According to r2SCAN, orthorhombic Hf₂SeS₂ in #71 has a Hf 5d projected DOS at the Fermi level (states/eV per Hf atom) of 0.74, a Se 4p projected DOS at the Fermi level (states/eV per Se atom) of 0.18 and a S 3p projected DOS at the Fermi level (states/eV per S atom) of 0.099. According to r2SCAN, Ba2PdH4 in Pnma has a modulus of rigidity (G) of 23.4 GPa, an elastic modulus of 58.9 GPa, a Poisson's ratio of 0.26, a crystallographic density Dx of 5.40 g/cm³, a B of 40.6 GPa and a Ranganathan–Ostoja-Starzewski anisotropy index of 0.04. According to r2SCAN, monoclinic intermetallic Pt₂Zn in #12 has a density of states at the Fermi energy including spin-orbit interaction of 0.54 per eV per atom and a cohesive energy including spin-orbit coupling of 4.33 eV per atom. According to r2SCAN, tetragonal Ni₁₅ZnGe₄ (nickel zinc germanide) in #123 has a number of electrons in occupied 3d states per Ni atom of 8.9, an occupied Ni 3d band centre relative to EF of -2.00 eV, a number of electrons in occupied 3d states per Zn atom of 10, an occupied Zn 3d band centre relative to EF of -7.18 eV, a number of electrons in occupied 4s states per Ge atom of 1.5 and an occupied Ge 4s band centre relative to EF of -9.78 eV.